Computed values

When the crystalline NbTaN2/Al2O3 interface, with 4.5 interfacial O atoms per nm² is calculated with r2SCAN with HSE06 band edges (remark: a learned potential made the glass; doubtful), the p-type Schottky barrier height is 3.404 eV. When W3Tl on amorphous ZrO2 is calculated with r2SCAN with HSE06 band edges (remark: a learned potential made the glass; doubtful), the p-type Schottky barrier height is 3.743 eV. When amorphous Hf0.8Zr0.2O1.71N0.19 on GaN is calculated with r2SCAN with hybrid band edges (remark: a learned potential made the glass), the hole barrier from GaN into Hf0.8Zr0.2O1.71N0.19 is 0.634 eV. When the crystalline IrTa/HfSiO4 interface is calculated with r2SCAN with HSE06 band edges (remark: a learned potential made the glass; doubtful), the p-type Schottky barrier height is 4.164 eV.